Calculated properties

Compound; Symmetry; Method; Remark; E_mix (ref. Ti2PdSi2 and Ti2PdGe2, both P4/mbm) [meV/atom]
Ti4Pd2SiGe3; No. 38; optB88-vdW; doubtful: it includes the strain energy of another functional's geometry; 2.747